First-principles data

boron interstitial at the coincident-site interface joining the tetragonal polymorph of MoSi2(110) to the N-terminated TiN(111) face, most favorable segregation site, 1 solute per 0.71 nm², supercell with 4:9 surface cells, rotation angle 0.1°, in-plane strains in TiN of 0.9% and 0.6% / DFT-r2SCAN (remark: an idealized interface, with no sites tried inside the TiN) / shortest B-N distance from the solute 1.42 Å / Bader charge of solute B 0.37 e / Voronoi polyhedral volume of the B solute atom 11.9 Å³